Simulation summary

| Crystal | Space group | Case | Functional | Remark | Isotropic ⁴⁷Ti hyperfine coupling a [MHz] | Axial ⁴⁷Ti hyperfine coupling b (A∥ = a + 2b) [MHz] |
|---|---|---|---|---|---|---|
| anatase TiO2 | I4_1/amd | nickel-on-titanium substitution (Ni_Ti), charge +1, spin 1/2, about Cs symmetry, nucleus: Ti with 6 O at 1.93 to 1.98 Å, 5.55 Å from the atom with the most spin | PBEsol on HSE06 geometries | hardly checked against measurements for such a metal; a lower, rearranged state exists | 0.48 | 0.10 |